DFT results

## TlGaSi2O6 [I41/a]
DFT (r2SCAN) results
formation energy: -2.49 eV per atom

## Ag2HgSiSeS3 [Pc]
r2SCANh results
formation energy: -0.43 eV per atom

## Ti2NbBi [P42/mmc]
DFT (LDA) results
formation energy: -0.12 eV per atom

## Y2AsS [R-3m]
DFT (r2SCAN) results
formation energy: -2.07 eV per atom

## SrO2 [P21/m], no spin
DFT (r2SCAN) results
formation energy: -2.09 eV per atom
expt.: SrO2 (I4/mmm): formation enthalpy -633.4 kJ/mol (298 K)

## LiZrAs [P4/nmm]
r2SCAN+D4 results
formation energy: -1.02 eV per atom

## BaCuScS3 [Cmcm]
DFT (r2SCAN) results
formation energy: -1.90 eV per atom

## Fe2Zn [I4/mmm]
r2SCAN+rVV10 results
formation energy: 0.04 eV per atom